First-principles data

Hf2VN3 (P-3m1), -1.2% biaxial strain in the (11-20) plane | MACE-MPA-0 (machine-learned potential) | volume per atom 10.6 Å^3/atom